Calculated properties

Within GGA-PBEsol, a Lu-on-Ti substitution in cubic intermetallic TiRh3 (Pm-3m) (25% Lu) is found to have a DOS within ~0.4 eV of EF of 0.939 states/eV per atom.

A neutral Al interstitial in trigonal intermetallic Y3IrNi2Al3 (P31m) (27-atom cell) was studied in HSE, where its DOS within ~0.4 eV of EF equals 0.468 states/eV per atom.

Within LAK, BaSr2Al2SnO9 (P-3m1) is found to have a DOS within ~0.4 eV of EF of 0.638 states/eV per atom.

A Ta-on-Nb substitution in trigonal niobium vanadium indium carbide NbVInC (P-3m1) (1 in 8) was studied in TM, where its DOS within ~0.4 eV of EF equals 0.573 states/eV per atom.

Within r²SCAN, HfPd2Ag (P4/mmm) is found to have a DOS within ~0.4 eV of EF of 0.331 states/eV per atom.

Within GGA-PBEsol, hexagonal intermetallic MoIr3 (P63/mmc) is found to have a DOS within ~0.4 eV of EF of 0.620 states/eV per atom.

A H-on-N substitution in cubic titanium gallium nitride Ti7GaN2 (Fm-3m) (1 in 8) was studied in r2SCAN+D3(BJ)-ATM (remark: doubtful: the average over energy may be far from the value at the Fermi level itself, and can even change the other way), where its DOS within ~0.4 eV of EF equals 0.820 states/eV per atom.

A Ni-on-Cu substitution in tetragonal intermetallic La2Rh3CuAl4 (P-4m2) (1 in 4) was studied in GGA-PBEsol, where its DOS within ~0.4 eV of EF equals 0.728 states/eV per atom.

Within HSE, a Bi-on-Nb substitution (site 2 of 2) in monoclinic Nb6C5 (C2/m) (1 in 18) is found to have a DOS within ~0.4 eV of EF of 0.261 states/eV per atom.

A Ti-on-Zr substitution (7-fold site) in hexagonal zirconium germanide Zr5Ge4 (P63/mcm) (1 in 20) was studied in r²SCAN, where its DOS within ~0.4 eV of EF equals 0.492 states/eV per atom.

A Zn-on-Ni substitution (site 3 of 4) in monoclinic intermetallic CaY3Ni8 (Cm) (1 in 24) was studied in r2SCAN+rVV10, where its DOS within ~0.4 eV of EF equals 0.696 states/eV per atom.

A Ru-on-Co substitution in tetragonal intermetallic CoPtNi2Al2 (P4mm) (1 in 4) was studied in r²SCAN, where its DOS within ~0.4 eV of EF equals 0.653 states/eV per atom, its spin polarization P close to the Fermi level equals -19.19 % and its maximum local spin moment equals 1.785 μB.

A neutral vacancy on the C sublattice (site 5 of 5) in orthorhombic Si8C7Ge (Pmm2) (64-atom cell) was studied in GGA-PBEsol, where its DOS within ~0.4 eV of EF equals 0.089 states/eV per atom.

Within DFT-LDA, a Be-on-Si substitution in trigonal cobalt aluminum silicide Co2AlSi2 (P-3m1) (25% Be) is found to have a DOS within ~0.4 eV of EF of 0.567 states/eV per atom.

A Fe-on-Si substitution in A15 trimolybdenum silicide (Pm-3n) (1 in 8) was studied in GGA-PBEsol, where its DOS within ~0.4 eV of EF equals 0.548 states/eV per atom, its spin polarization P close to the Fermi level equals -11.77 %, its net spin magnetic moment per cell equals 2.546 μB and its maximum local spin moment equals 2.185 μB.

Within HLE17, rhombohedral scandium nitride Sc5N4 (R-3m) is found to have a DOS within ~0.4 eV of EF of 0.387 states/eV per atom.